Computed values

| compound | space group | functional | result |
|---|---|---|---|
| RbTbO₂ | R3̄m, no. 166 | r2SCAN | n(Rb 4p) per atom summed over filled states 5.9; DOS-weighted average of E − E_VBM over occupied Rb 4p states -9.97 eV; n(Tb 5d) per atom summed over filled states 1.3; DOS-weighted average of E − E_VBM over occupied Tb 5d states -1.57 eV; n(O 2p) per atom summed over filled states 5.1; DOS-weighted average of E − E_VBM over occupied O 2p states -1.02 eV |
| Zr₃Co₈In | P3m1, no. 156 | r2SCAN | magnetisation μ0M 0.73 T; electron spin polarisation at εF -47 % |
| La₂Bi₄O₉ | P3̄c1, no. 165 | r2SCAN with spin–orbit coupling | Eg (r2SCAN+SOC) 2.13 eV |
| Ca₃Cd₂Tl | Cmmm, no. 65 | r2SCAN | interband imaginary permittivity ε″ at 3 eV 5.9; interband imaginary permittivity ε″ at 5 eV 3.5 |
| Pt₂NiGe | Fmmm, no. 69 | r2SCAN | interband imaginary permittivity ε″ at 0.5 eV 58; interband imaginary permittivity ε″ at 0.75 eV 42; interband imaginary permittivity ε″ at 1 eV 39; interband imaginary permittivity ε″ at 1.25 eV 42; interband imaginary permittivity ε″ at 1.5 eV 41; interband imaginary permittivity ε″ at 2 eV 30 |
| Ca₃GdSb₃ | Cc, no. 9 | r2SCAN+rVV10 | ΔEf -1.28 eV atom⁻¹ |
| Rb2CoPdO4 | Amm2 | r2SCAN+U | atomic volume 20.5 Å³/atom |
| Sc4Rh2PdCu | R-3m | r2SCAN | reflectance trough wavelength 480 nm; reflectivity at the dip 29 % |
| Y₂SnF₈ | C2/m, no. 12 | HSE06 | calculated bandgap 5.15 eV |
| K₄AgBr₆ | P4/mnc, no. 128 | r2SCAN+rVV10 | hole eff. mass (ab plane) 12 m0; hole effective mass along the c axis 0.19 m0 |
| RbKTe | F4̄3m, no. 216 | r2SCAN+rVV10 shifted to the HSE06 gap | threshold energy for direct absorption of 10 per micrometer 3.61 eV; α at 589 nm (direct transitions only) 0.00 per μm; maximum theoretical PV efficiency for a 0.5-micrometer-thick absorber (direct absorption only) 4.5 % |
| AgVO(AsO₄) | P2₁/c, no. 14 | r2SCAN+U | largest sphere-integrated spin magnetic moment 0.76 μB; stabilization energy of the best altermagnetic state over the best competing magnetic state -3.3 meV per magnetic atom |